DFT results

Task: estimate the r²SCAN+rVV10 with HSE06 band edges result for the cubic TiN(100)/2H-AgAlO₂(101̄0) interface (remark: this method failed a lab check: a barrier's change between two metals on one substrate).
Answer: n-SBH 0.179 eV and p-SBH 2.70 eV